DFT results

Within rev-vdW-DF2//r2SCAN+rVV10, the reaction BuNH2 → C4H10N* + H* (by N-H scission; BuNH2 = butylamine) on bare Cu(111) (0.88 nm² cell) (remark: not checked against measurements) is found to have a ΔE, separated reactants → adsorbed products, annealed surface of -0.36 eV.